DFT results

formula, symmetry, system, method, remark, hole mass (harmonic mean over directions) [m_e]
ZnIn4P4Se, No. 160, "+2.4% equibiaxial strain in (0001), other strain components zero", LDA, doubtful: the gap is so narrow that the bands may be inverted, 0.087
tin platinum sulfide (SnPtS4), No. 10, -, SOGGA, -, 0.878